At the r2SCAN+U level, VO(H2PO4)2 in P4/ncc shows an n-type DOS effective mass of 10 m0, an effective density of states in the conduction band at 300 K of 8.1e+20 per cm³, an energy distance to the next-lowest conduction band with the same spin orientation of 0.00 eV, a valence band DOS mass of 26 m0, a 300 K effective density of valence-band states N_V of 3.3e+21 per cm³ and a separation of the two highest valence bands in the VBM spin channel of 0.00 eV.
At the DFT (r2SCAN) level, ScHfGe in P4/nmm, #129 shows a principal component of the electric field gradient at the scandium site of -3.41 ×10²¹ V/m², an EFG asymmetry parameter η at the Sc site of 0.00, an unsigned quadrupole coupling constant (QCC) of Sc of 18.2 MHz, a highest ν_NQR(Sc) of 3.89 MHz, a principal component of the electric field gradient at the hafnium site of -2.51 ×10²¹ V/m² and an EFG asymmetry parameter η at the Hf site of 0.00.
At the DFT (r2SCAN) level, SrRhCu2 in Pmmn, #59 shows a Sr-4d N(E_F) per eV per Sr atom of 0.23, a Rh-4d N(E_F) per eV per Rh atom of 0.68 and a Cu-3d N(E_F) per eV per Cu atom of 0.16.
According to r2SCAN+rVV10 shifted to the HSE06 gap, C10H7F2MnO2 in P-1, #2 has a refractive index at 589 nm at 33° to the c axis of 1.77, a refractive index at 589 nm for light polarized at 33° to b of 1.83 and a refractive index at 589 nm for light polarized at 29° to a of 1.89.
According to DFT (r2SCAN), TlBa2ReN4 in P21/m, #11 has a conduction-band effective mass at 2° from the normal to the (001) plane of 0.37 m0, a m_e*[010] of 0.87 m0 and an effective electron mass at 2° to the a direction of 2.4 m0.
According to DFT (r2SCAN), YZr3N4 in Cmmm has an absorption cross section per unit volume of a small sphere in water from 400 to 700 nm of 57 μm²/μm³ and an absorption cross section per unit volume of a small sphere in water from 700 to 1350 nm of 1.2 μm²/μm³.
At the r2SCAN+rVV10 level, In4GeSe4 in Pa-3, #205 shows a 5s orbital population per In atom (occupied states) of 1.1, a mean energy of the filled indium 5s states measured from the valence band edge of -5.17 eV, a 5p orbital population per In atom (occupied states) of 1.6, a 4s orbital population per Ge atom (occupied states) of 1.3, a mean energy of the filled germanium 4s states measured from the valence band edge of -7.99 eV and a 4p orbital population per Ge atom (occupied states) of 3.0.
At the DFT (r2SCAN) level, Mg2PtAg in P4/mmm shows an ε_2^inter(0.5 eV) of 54, an ε_2^inter(0.75 eV) of 31, an ε_2^inter(1 eV) of 23, an ε_2^inter(1.25 eV) of 15, an ε_2^inter(1.5 eV) of 14 and an ε_2^inter(2 eV) of 8.5.
At the r2SCAN+rVV10 level, SiCl2 (silicon(II) chloride) in Pnma, #62 shows a bandgap pressure coefficient α_P of -106 meV/GPa, a computed bandgap volume deformation potential α_V of 1.10 eV, a computed volume deformation potential of the minimum direct band gap of 0.73 eV and a B of 10.3 GPa.
At the DFT (r2SCAN) level, Mg4Ga in Imma, #74 shows a L* value of 94, an a* value of 0.00, a yellowness (b*) of -1 and a chroma in the CIE L*a*b* colour space of 1.
According to DFT (r2SCAN), CoGa2Al6 in P-62m, #189 has an ε_2^inter(0.5 eV) of 38, an ε_2^inter(0.75 eV) of 29, an ε_2^inter(1 eV) of 35, an ε_2^inter(1.25 eV) of 24, an ε_2^inter(1.5 eV) of 30 and an ε_2^inter(2 eV) of 44.
At the r2SCAN+rVV10 level, SeS (selenium monosulfide) in P212121, #19 shows an average Bader volume per Se atom of 27.2 Å^3 and an average Bader volume per S atom of 25.1 Å^3.